* Ba₂VN₃ in Cmce, orthorhombic, at T = 300 K: DFT (r2SCAN) κ_L along a 3.0 W/mK, lattice thermal conductivity κ_l in the b direction 1.4 W/mK, κ_lat (c axis) 1.8 W/mK
* K₄BeAs₂ in R3̄m, rhombohedral: r2SCAN+rVV10 vib. free energy (50 K) 28 meV per atom, vib. free energy (100 K) 21 meV per atom, vib. free energy (200 K) -5 meV per atom, vib. free energy (298 K) -42 meV per atom, vib. free energy (600 K) -198 meV per atom, vib. free energy (1000 K) -463 meV per atom
* CaMoO3 in P21/c: r2SCAN+U directionally averaged linear thermal expansion coefficient α_L at 100 K 3.1 ppm/°C, directionally averaged linear thermal expansion coefficient α_L at 200 K 6.2 ppm/°C, directionally averaged linear thermal expansion coefficient α_L at 300 K 7.6 ppm/°C, directionally averaged linear thermal expansion coefficient α_L at 400 K 8.4 ppm/°C, directionally averaged linear thermal expansion coefficient α_L at 500 K 8.8 ppm/°C, directionally averaged linear thermal expansion coefficient α_L at 700 K 9.2 ppm/°C [experiment: CaMoO3 (perovskite, Pnma): linear thermal expansion coefficient 11 10⁻⁶/K (300 to 1273 K, oxygen-deficient, in air, N2 or H2)]
* ZrVSi in P4/nmm: DFT (r2SCAN) % change in a per 1% change in cell volume 0.35, linear strain along c (%) per 1% increase in volume 0.31
* CoC₆O₂N₆H₈ in C2/m, monoclinic: r2SCAN+rVV10 (remark: has imaginary modes; without LO-TO splitting) highest optical phonon frequency at Γ 3311 cm⁻¹
* RhNbO₄ in P2/c, monoclinic: DFT (r2SCAN) Rh root mean square displacement (1D RMSD) at 298 K 0.054 Å, Nb root mean square displacement (1D RMSD) at 298 K 0.063 Å, O root mean square displacement (1D RMSD) at 298 K 0.072 Å
* cotunnite HfO2 in Pnma, holes: HSE06+SOC Seebeck coefficient S at T = 600 K and doping concentration 1e+18 cm⁻³ 760 μV/K, Seebeck coefficient S at T = 600 K and doping concentration 1e+19 cm⁻³ 563 μV/K, Seebeck coefficient S at T = 600 K and doping concentration 1e+20 cm⁻³ 369 μV/K, Seebeck coefficient S at T = 600 K and doping concentration 1e+21 cm⁻³ 196 μV/K
* CaYRh₂Zn in Imm2, orthorhombic: DFT (r2SCAN) Ca root mean square displacement (1D RMSD) at 0 K 0.051 Å, Y root mean square displacement (1D RMSD) at 0 K 0.042 Å, Rh root mean square displacement (1D RMSD) at 0 K 0.041 Å, Zn root mean square displacement (1D RMSD) at 0 K 0.046 Å
* Gd3CuSiS7 in P63: DFT (r2SCAN) rms thermal displacement of S atoms parallel to c at 298 K 0.089 Å, u_rms of S perpendicular to c at 298 K 0.085 Å
* TaPtAl in F4̄3m, cubic: DFT (r2SCAN) square of the largest thickness-shear coupling factor k 0.5 %, maximum e_31,f of a clamped film 0.35 C/m2, maximum piezoelectric energy-harvesting figure of merit (FOM) 0.55 GPa
* V₇Si in I4/mmm, tetragonal: DFT (r2SCAN) TCR at 300 K 0.38 % per K, ρ(77 K) 11 μΩ cm, 8 nm wire resistivity at 300 K along the best of three axes 82 μΩ cm, current-weighted electron mean free path at 300 K 1.1 nm, Drude lifetime τ_D at T = 300 K 4.0 fs, electronic thermal conductivity κ_e at 300 K estimated using the Wiedemann-Franz law 8.7 W/mK
* PtSnSe4 in P2/m, at 300 K: r2SCAN+rVV10 κ_L ∥ a (within one 100 nm grain) 10 W/mK, κ_L along b in a single 100 nm grain 12 W/mK, intragranular κ_lat along the c axis (grain size 100 nm) 0.74 W/mK